Simulation summary

Task: estimate the RPBE result for a sheet of NiO (on the lattice of SnO) (remark: doubtful).
Answer: total magnetic moment per atom 0.66 μB per atom

Q: What does PBEsol give for MoGa4 (Immm) (at 2 GPa)?
A: The mean atomic volume is 16.6 A^3/atom.